Calculated properties

Q: What does HSE give for the K_Al defect in wurtzite AlN (charge +1, spin 3/2, about C3v symmetry, nucleus: K with 5 N at 2.33 to 2.92 Å, part of the defect, 2.33 Å from the atom with the most spin) (remark: a state with opposed spins is lower; the ground state is unsure; the isotropic part lacks core polarization)?
A: The ³⁹K hyperfine tensor eigenvalue smallest in magnitude is 18.1 MHz, the ³⁹K Ayy (principal hyperfine value intermediate in magnitude) is 23.2 MHz and the largest-magnitude principal value of the ³⁹K hyperfine tensor is 23.2 MHz.